{"compound": "CuAg6F8", "space_group": "C2/m", "method": "DFT (r2SCAN)", "ρ [g cm⁻³]": 6.73}
{"compound": "Pa2PbO6", "space_group": "P-3m1", "method": "r²SCAN + spin-orbit coupling", "r2SCAN band gap with spin-orbit coupling [eV]": 2.39}
{"compound": "IrBaNaF6", "space_group": "P312", "method": "DFT (r2SCAN)", "r2SCAN Eg w/o SOC [eV]": 3.08}
{"compound": "CoCO3", "space_group": "Pnma", "method": "hybrid DFT (HSE06)", "maximum absolute local magnetic moment on Co (atomic-sphere integration) [μB]": 2.64}
{"compound": "Ru2Ge", "space_group": "Pnma", "method": "DFT (r2SCAN)", "real part of the dielectric function at 633 nm": -0.25, "imaginary part of the dielectric function at 633 nm": 33}
{"compound": "C3H7O8Yb", "space_group": "P-1", "method": "r²SCAN+rVV10", "second-order elastic constant C45 [GPa]": 1.8, "second-order elastic constant C46 [GPa]": -2.5, "second-order elastic constant C56 [GPa]": -2.1}
{"compound": "Ir4MgSc3", "space_group": "R-3m", "method": "DFT (r2SCAN)", "ε2^inter(3 eV)": 7.6, "ε2^inter(5 eV)": 17}
{"compound": "In2PbCaO6", "space_group": "R3", "method": "DFT (r2SCAN)", "number of 6s electrons per lead atom in filled states": 0.9, "occupied Pb 6s band centre relative to the VBM [eV]": -6.43, "number of 6p electrons per lead atom in filled states": 0.9, "occupied Pb 6p band centre relative to the VBM [eV]": -2.80, "number of 5s electrons per indium atom in filled states": 0.6, "occupied In 5s band centre relative to the VBM [eV]": -4.36}